{"formula": "fluorite-type PtIn2", "case": "geometry optimized at the r²SCAN level", "xc": "LAK + Boltzmann transport with a constant mean free path", "remark": "the same calculation in r2SCAN missed its lab check", "apparent carrier density from the size of the mean Hall coefficient at 295 K [×10²² cm⁻³]": 9.56, "Hall mobility at 295 K per nm of mean free path [cm²/(V s)]": 0.682}
{"formula": "one In atom on a free-standing trigonal-prismatic (1H) WSe2 monolayer missing one Se atom from its upper face", "xc": "r2SCAN+rVV10", "remark": "not checked against measurements", "barrier to pass through the sheet from where it lands (from above) [eV]": 6.06, "barrier to pass through the sheet from where it lands (from below) [eV]": 5.25}
{"formula": "CoSi2", "sg": "Fm-3m", "case": "carbon atoms inserted at random interstitial positions, c = 2.9/100 per lattice site, initialized at the position found in a DFT site search", "xc": "DFT (PBEsol)", "remark": "the interstitials may not be on their most stable site", "density of states at the Fermi level [states/(eV atom)]": 0.30}
{"formula": "freestanding (-111)-oriented monoclinic ZrO2 (P21/c) thin film with a thickness of 6 cation layers", "case": "44 Å² surface cell, 2 H2O added to each of the top and bottom faces", "xc": "LDA on r2SCAN+rVV10 geometries", "remark": "not checked against measurements; sensitive to the arrangement of H", "magnitude of the difference between its faces' vacuum levels [eV]": 0.00}
{"formula": "transfer of one hydrogen atom from adsorbed Mo(NH2)Cl3 to the Mo/N-terminated β-Mo2N(001) surface to leave adsorbed Mo(NH)Cl3", "xc": "harmonic transition-state theory on optB88-vdW//rev-vdW-DF2", "remark": "the same calculation in rev-vdW-DF2 missed its lab check on barriers; the program warned about an electronic state", "log10 of the backward rate constant in s⁻¹ (300 °C, per site at unit coverages)": 2.0}
{"formula": "Mg2Hg", "sg": "Pnma", "case": "r2SCAN structure, axes b < a < c", "xc": "r2SCAN + spin-orbit coupling", "ballistic conductance per area (across the (001) plane) [×10¹⁵ S/m²]": 0.525, "ballistic conductance per area (across the (100) plane) [×10¹⁵ S/m²]": 0.514, "ballistic conductance per area (across the (010) plane) [×10¹⁵ S/m²]": 0.498, "ballistic conductance per area (across the (110) plane) [×10¹⁵ S/m²]": 0.545, "ballistic conductance per area (across the (101) plane) [×10¹⁵ S/m²]": 0.517, "ballistic conductance per area (across the (011) plane) [×10¹⁵ S/m²]": 0.527}
{"formula": "gas-phase reaction La(NEt2)3 → LaH(NEt2)2 + EtN=CHMe", "xc": "PBE0-D3(BJ)", "remark": "not checked against measurements; the saddle lies below the separated products", "activation enthalpy at 298 K (one step) [kJ/mol]": 99.4, "activation entropy at 298 K and 1 bar (one step) [J/(mol K)]": 3}
{"formula": "a-Ta2O5 with an OH site density of 4.7 sites/nm²", "case": "MoCl5 adsorbed on a full inhibitor layer of bis(dimethylamino)dimethylsilane (bound by SiMe2(NMe2)2 + H* → SiC4H12N* + C2H7N; 3.1 per nm²), less one molecule per cell,, 1.27 nm² supercell", "xc": "transition-state theory on HSE06-D3(BJ)//r2SCAN+rVV10", "remark": "not checked against measurements; one patch of a glass that a learned potential made; the adsorbed precursor is ionized, so this holds only at about one per cell; the slab has a lower form; with estimated vibrations", "Arrhenius activation energy of molecular desorption (400 °C) [eV]": 0.80, "log10 of the rate constant of molecular desorption in s⁻¹ (250 °C)": 8.8, "log10 of the rate constant of molecular desorption in s⁻¹ (400 °C)": 10.5, "log10 of the rate constant of molecular desorption in s⁻¹ (550 °C)": 11.6}
{"formula": "protonolysis reaction MoF6 + CH3CH(CH3)OH → Mo(CH3CH(CH3)O)F5 + HF in the gas phase", "xc": "PW6B95-D3(BJ)//ωB97X-D3(BJ)", "remark": "the same calculation in ωB97M-V missed its lab check on activation energies", "activation enthalpy at 298 K (from separated reactants, singlet path) [kJ/mol]": 34.4}
{"formula": "Ta2Si", "sg": "I4/mcm", "case": "geometry optimized at the r²SCAN level", "xc": "r2SCAN meta-GGA", "ballistic conductance per area (across the (001) plane) [×10¹⁵ S/m²]": 0.497, "ballistic conductance per area (across the (100) plane) [×10¹⁵ S/m²]": 0.413, "ballistic conductance per area (across the (110) plane) [×10¹⁵ S/m²]": 0.418, "ballistic conductance per area (across the (101) plane) [×10¹⁵ S/m²]": 0.465, "ballistic conductance per area (across the (111) plane) [×10¹⁵ S/m²]": 0.466}
{"formula": "a 5-layer stack of BN in Ab Ca Ab Bc Ca stacking", "case": "sites lettered from the bottom, anions in capitals", "xc": "optB86b-vdW", "remark": "not checked against measurements", "mean electrostatic potential at layer 2's atoms minus layer 1's (from the bottom) [mV]": -112.5, "mean electrostatic potential at layer 3's atoms minus layer 2's (from the bottom) [mV]": 141.5, "mean electrostatic potential at layer 4's atoms minus layer 3's (from the bottom) [mV]": 145.0, "mean electrostatic potential at layer 5's atoms minus layer 4's (from the bottom) [mV]": 117.9}
{"formula": "gaseous Nb(SiH3)Cl4⁻", "case": "doublet, anion of: tetrachloro(silyl)niobium", "xc": "ωB97X-D3(BJ)", "largest Cl-Nb-Si angle [degrees]": 112}
{"formula": "Si", "sg": "Fd-3m", "case": "Co on Si's site at the Frank partial of interstitial type, Burgers vector 1/3⟨111⟩, line along ⟨110⟩, fault plane (111), core structure: 5/7 ring, with every atom fourfold, one defect per 15.4 Å of line", "xc": "r2SCAN meta-GGA", "remark": "this method missed its lab check", "binding energy to the dislocation (positive if they attract, Fermi level 0.16 eV above the valence band) [eV]": 1.50, "binding energy to the dislocation (positive if they attract, Fermi level 0.42 eV above the valence band) [eV]": 1.47}
{"formula": "an isolated pair of neutral Ca and Tc atoms", "case": "lowest electronic state found, spin-unrestricted", "xc": "scalar-relativistic r2SCAN", "expectation value of S² (0.6 Å apart)": 0.75, "expectation value of S² (0.7 Å apart)": 0.75, "expectation value of S² (0.8 Å apart)": 0.75, "expectation value of S² (0.9 Å apart)": 0.76, "expectation value of S² (1 Å apart)": 0.75, "expectation value of S² (1.1 Å apart)": 0.75}
{"formula": "TaN", "sg": "P-62m", "case": "O(i), 1 bar O2 atmosphere, in the absence of compound formation", "xc": "RPBE on rescaled r2SCAN geometries", "remark": "not checked against measurements; beyond the dilute limit, so only a formal value", "log10 of the solubility in O atoms per host atom (100 °C)": 16.3, "log10 of the solubility in O atoms per host atom (400 °C)": 6.6, "log10 of the solubility in O atoms per host atom (800 °C)": 2.2}
{"formula": "an isolated pair of neutral Sc and Co atoms", "case": "lowest electronic state found", "xc": "scalar-relativistic r2SCAN", "energy of the next electron configuration found above the lowest (0.2 Å apart) [eV]": 0.73, "energy of the next electron configuration found above the lowest (0.35 Å apart) [eV]": 0.69, "energy of the next electron configuration found above the lowest (0.4 Å apart) [eV]": 0.27, "energy of the next electron configuration found above the lowest (0.45 Å apart) [eV]": 0.30, "energy of the next electron configuration found above the lowest (0.5 Å apart) [eV]": 0.14, "energy of the next electron configuration found above the lowest (0.6 Å apart) [eV]": 0.74}
{"formula": "Li–Sc pair (neutral atoms, isolated)", "case": "spin treatment: unrestricted, state: lowest found", "xc": "scalar-relativistic r2SCAN", "expectation value of S² (1.3 Å apart)": 2.08, "expectation value of S² (1.4 Å apart)": 2.10, "expectation value of S² (1.5 Å apart)": 2.12, "expectation value of S² (1.6 Å apart)": 2.14, "expectation value of S² (1.8 Å apart)": 2.19, "expectation value of S² (2 Å apart)": 2.23}
{"formula": "gas-phase reaction SiH3(GeH3) → SiH2 + GeH4", "xc": "transition-state theory on ωB97M(2)//ωB97M-V", "remark": "not checked against measurements; the saddle lies below the separated products", "log10 of the high-pressure rate constant in s⁻¹ (200 °C)": -9.5, "log10 of the high-pressure rate constant in s⁻¹ (300 °C)": -5.5, "log10 of the high-pressure rate constant in s⁻¹ (400 °C)": -2.7}
{"formula": "low-density non-crystalline InGaZnO4 (mass density 5.24 g/cm³)", "case": "O atom (bonded to 4 In at 2.11 to 2.50 Å), sample 2, generated by quenching, no defect introduced", "xc": "HSE06 on r2SCAN geometries", "remark": "such values missed their lab check; a learned potential made the glass", "quadrupole coupling C_Q of ¹⁷O [MHz]": 3.36}
{"formula": "amorphous InGaZnO_x (In/Ga/Zn molar ratio 3/2/1)", "case": "In atom (bonded to 6 O; 3.07 Å from the defect) at interstitial H (charge +1; as a hydroxyl; nearest metals Ga at 2.4 Å, In at 2.6 Å, In at 2.9 Å, In at 2.9 Å and In at 3.1 Å)", "xc": "r2SCAN meta-GGA", "remark": "such values missed their lab check, which had only other elements; a learned potential made the glass; includes a lasting rearrangement of the glass", "quadrupole coupling C_Q of ¹¹⁵In [MHz]": 291, "field-gradient asymmetry η": 0.75}
{"formula": "a-Al2O3 with an OH site density of 7.2 sites/nm²", "case": "reaction [C6H13S]* + Mo(CO)6 → [C6H13S]Mo(CO)5* + CO at a full inhibitor layer of hexanethiol (bound by HexSH + OH* → C6H13S* + H2O; 4.5 per nm²), 1.11 nm² supercell", "xc": "optB88-vdW//r2SCAN+rVV10", "remark": "not checked against measurements; one patch of a glass that a learned potential made; the slab has a lower form", "reaction energy (from the separated reactants to the adsorbed products) [eV]": 1.10, "reaction energy (from the separated reactants to the separated products) [eV]": 1.11}
{"formula": "the gas-phase reaction SiH3(NHtBu) → SiH2 + tBuNH2", "xc": "transition-state theory on PBE0-D3(BJ)", "remark": "not checked against measurements; the saddle lies below the separated products", "log10 of the high-pressure rate constant in s⁻¹ (200 °C)": -17.0, "log10 of the high-pressure rate constant in s⁻¹ (300 °C)": -11.7, "log10 of the high-pressure rate constant in s⁻¹ (400 °C)": -8.0}
{"formula": "a-SiO2 with an OH site density of 4.1 sites/nm²", "case": "reaction [C8H11O2Si]* + Ru(tmm)(CO)3 → [C8H11O2Si]Ru(tmm)(CO)2* + CO (Ru(tmm)(CO)3 = tricarbonyl(trimethylenemethane)ruthenium) at a full inhibitor layer of trimethoxy(phenyl)silane (bound by SiPh(OMe)3 + H* → SiC8H11O2* + CH4O; 2.1 per nm²), 1.45 nm² supercell", "xc": "HSE06-D3(BJ)//r2SCAN+rVV10", "remark": "not checked against measurements; an unconfirmed saddle; one patch of a glass that a learned potential made; the slab has a lower form", "transition-state energy (relative to the separated reactants) [eV]": 1.20, "activation barrier (from the adsorbed state) [eV]": 1.89}
{"formula": "one Co atom on a substrate-free 1T-ZrS2 single layer with an isolated S vacancy in the upper atomic plane of S", "xc": "RPBE on r2SCAN+rVV10 geometries", "remark": "not checked against measurements; assumes that the spin changes freely", "barrier to pass through the sheet from where it lands (from above) [eV]": 1.22, "barrier to pass through the sheet from where it lands (from below) [eV]": 2.44}